crystal, symmetry, system, theory, remark, result
C7H4Br2Se, P2_1/m, -, LDA, doubtful, hole effective mass m_h* harmonically averaged over directions 2.610 m0
silicon(IV) oxide, P6_322, -2% [1-100] uniaxial strain, TM, doubtful, hole effective mass m_h* harmonically averaged over directions 1.667 m0
Cs4Ag2PBi, Amm2, -, LDA, -, effective mass of electrons 0.37 m0
Ce2Ni4InSi3, P-4m2, -, r²SCAN, -, R(589 nm) 51.34 %; real part of the complex refractive index at 589 nm 2.450; extinction coefficient at 589 nm 2.870; real part of the complex refractive index at 193 nm 1.828; extinction coefficient at 193 nm 2.179
Ba2PVN4, P4mm, -, SCAN, -, magnetization M 0.1 μ_B/atom
ZnYAlSeTe3, P1, -, MACE-MPA-0 (machine-learned potential), -, B_0 37 GPa
sodium hydroselenide, P4/nmm, -, LC-ωPBE, -, strong-absorption onset (α = 10 μm⁻¹) 8.673 eV; R(589 nm) 4.996 %; real part of the complex refractive index at 589 nm 1.576; extinction coefficient at 589 nm 0.000; real part of the complex refractive index at 193 nm 1.716; extinction coefficient at 193 nm 0.000
IrPt, I4_1/amd, -, r²SCAN, -, density of states N(E) averaged over approximately E_F ± 0.2 eV 1.114 states/eV per atom; average Fermi velocity 4.549 10⁵ m/s; VRH shear modulus G 144.3 GPa; Young's modulus E in the Hill approximation 377.2 GPa; elastic modulus C11 481.6 GPa; elastic modulus C12 250.9 GPa